| Formula | Case | Theory | Remark | Gallium 2p core-level binding energy minus its mean value in the film without defects [eV] |
|---|---|---|---|---|
| amorphous InGaZnO4 of low density (5.24 g/cm³) | Ga atom (neighbours O at 1.86, 1.88 and 1.88 Å; H at 1.57 Å; nearest metal Zn at 2.94 Å; 1.57 Å from the defect) at an O vacancy holding one H (charge -1; as H on metal; the missing O was bonded to 2 Ga and 2 Zn; nearest metals Ga at 1.8 Å, Zn at 2.5 Å, Ga at 2.9 Å, In at 3.3 Å and Zn at 3.5 Å) | LAK ΔSCF on r2SCAN geometries | not checked against measurements; a learned potential made the glass; it may ionize in a larger cell; metals trap two of the electrons, and in HSE06 such forms are almost never as stable as charge +1; includes a lasting rearrangement of the glass; without the cell's charged background, about 0.2 eV higher per unit of positive charge | -0.19 |